Simulation summary

Within PW91, the point defect C_N (next to 6 In) in YIn3N4 (space group Pm-3m) (12.5% C-doped) is found to have a mean density of states in a window of roughly ±0.4 eV centred on E_F of 0.275 states/eV per atom.

Si substituting for Sb in pyrite-type PtSb2 (space group Pa-3) (1 in 32) was studied in r²SCAN, where its mean density of states in a window of roughly ±0.4 eV centred on E_F equals 0.151 states/eV per atom.

Within r²SCAN+D3(BJ), HfSnTe2S2 (space group P2/m) is found to have a mean density of states in a window of roughly ±0.4 eV centred on E_F of 0.225 states/eV per atom and a mixing energy relative to HfSnS4 and HfSnTe4 in the P2/m structure of -13.15 meV atom⁻¹.

Within PBE+D3(BJ), the neutral point defect Se_Sn in SnPt2Se6 (space group P-3m1) (periodic cell with 36 atoms) is found to have a mean density of states in a window of roughly ±0.4 eV centred on E_F of 0.201 states/eV per atom.